First-principles data

Q: What does PBEsol on HSE06 geometries give for the Zr_Si–Hf_Si center in alpha-quartz SiO2 [P3221, No. 154] (charge +1, spin 1/2, about C1 symmetry, nucleus: Si with 4 O at 1.60 to 1.62 Å, 3.28 Å from the atom with the most spin)?
A: The atomic spin population (Voronoi partitioning) is 0.000 electrons.

Task: estimate the HSE06 result for the point defect Au_Si in 3C-SiC [F-43m, No. 216] (3C polytype, charge 0, spin 3/2, about Td symmetry, nucleus: Si with 4 C at 1.85 to 1.89 Å, 3.12 Å from the atom with the most spin, mean of 12 alike).
Answer: atomic spin population (Voronoi partitioning) 0.017 electrons, net s-electron spin within the atom's projector augmented-wave sphere -0.001 electrons, p-projected spin magnetization within the atom's PAW sphere -0.003 electrons and integrated d spin density inside the atomic PAW sphere 0.010 electrons

Task: estimate the DD-PBE0 on HSE06 geometries result for the O_P–Cd_Ga center in zinc-blende GaP [F-43m, No. 216] (charge -1, spin 1/2, about C3v symmetry, nucleus: Ga with 4 P at 2.36 to 2.37 Å, 3.99 Å from the atom with the most spin, mean of 3 alike) (remark: this charge is never the stable one; probably depends on the cell's size).
Answer: atomic spin population (Voronoi partitioning) 0.007 electrons

Q: What does PBEsol on HSE06 geometries give for the Y_Zr–Ta_Zr center in monoclinic ZrO2 [P21/c, No. 14] (charge -1, spin 1/2, about C1 symmetry, nucleus: Y with 7 O at 2.18 to 2.37 Å, part of the defect, 3.34 Å from the atom with the most spin)?
A: The atomic spin population (Voronoi partitioning) is 0.001 electrons.

Q: What does r²SCAN on HSE06 geometries give for F on O's site next to Sr on Hf's site in monoclinic HfO2 [P21/c] (charge 0, spin 1/2, on the O site with 3 Hf at a mean 2.08 Å, about C1 symmetry, nucleus: Hf with 7 O at 2.03 to 2.27 Å, 3.91 Å from the atom with the most spin) (remark: this charge is never the stable one)?
A: The atomic spin population (Voronoi partitioning) is 0.006 electrons.

Task: estimate the r²SCAN on HSE06 geometries result for the point defect Pd_Ga in zinc-blende GaAs (charge -1, spin 1, about C3v symmetry, nucleus: Ga with 4 As at 2.45 to 2.47 Å, 3.95 Å from the atom with the most spin, mean of 6 alike) (remark: the ground state is unsure; sensitive to the k-mesh).
Answer: atomic spin population (Voronoi partitioning) 0.023 electrons

Task: estimate the PBEsol on HSE06 geometries result for an interstitial vanadium atom complexed with a substitutional Au impurity in Si-I (charge 0, spin 1, about C3v symmetry, nucleus: Si with 4 Si at 2.35 to 2.36 Å, 8.22 Å from the atom with the most spin, mean of 3 alike).
Answer: atomic spin population (Voronoi partitioning) -0.008 electrons

Q: What does HSE06 give for the V_O–F_O center in A-type La2O3 (charge -3, spin 1, on the O site with 6 La at a mean 2.73 Å and the O site with 4 La at a mean 2.39 Å, about C1 symmetry, nucleus: La with 6 O at 2.41 to 3.16 Å, 3.75 Å from the atom with the most spin) (remark: the ground state is unsure)?
A: The atomic spin population (Voronoi partitioning) is 0.231 electrons, the net s-electron spin within the atom's projector augmented-wave sphere is 0.003 electrons, the p-projected spin magnetization within the atom's PAW sphere is 0.010 electrons, the integrated d spin density inside the atomic PAW sphere is 0.080 electrons and the f-projected spin magnetization within the atom's PAW sphere is 0.011 electrons.

Task: estimate the DD-PBE0 on HSE06 geometries result for the point defect Ir_Si in beta-Si3N4 (charge -2, spin 1/2, about C1 symmetry, nucleus: Si with 4 N at 1.64 to 1.76 Å, 3.12 Å from the atom with the most spin) (remark: the ground state is unsure).
Answer: atomic spin population (Voronoi partitioning) 0.010 electrons

Q: What does HSE06 give for the O_i–W_Hf center in Hf1 O4 Zr1 [Pc, No. 7] (polar orthorhombic phase, Hf and Zr in alternate (001) planes, charge -1, spin 1/2, about C1 symmetry, nucleus: Hf with 7 O at 2.02 to 2.35 Å, 3.66 Å from the atom with the most spin)?
A: The atomic spin population (Voronoi partitioning) is 0.005 electrons and the integrated d spin density inside the atomic PAW sphere is 0.005 electrons.

Task: estimate the PBEsol on HSE06 geometries result for P on Ge's site next to a vacancy of Ge in diamond-cubic Ge [Fd-3m] (at the measured lattice, charge 0, spin 1/2, about Cs symmetry, nucleus: Ge with 3 Ge at 2.47 to 2.56 Å, 3.51 Å from the atom with the most spin, mean of 2 alike) (remark: probably depends on the cell's size; sensitive to the k-mesh).
Answer: atomic spin population (Voronoi partitioning) 0.038 electrons

Task: estimate the r²SCAN on HSE06 geometries result for the Ge_Al–Cl_O center in sapphire (Al2O3) (charge +1, spin 1/2, about C1 symmetry, nucleus: O with 1 Ge at 1.83 Å and 3 Al at 1.85 to 2.02 Å, 1.83 Å from the atom with the most spin) (remark: this charge is never the stable one).
Answer: atomic spin population (Voronoi partitioning) 0.106 electrons